DFT results

| crystal | space group | method | remark | total magnetic moment per atom [μB per atom] |
|---|---|---|---|---|
| Nd2Tb4O8(O2) | P2/m | DFT (r2SCAN) | 4f moments left out | 0.00 |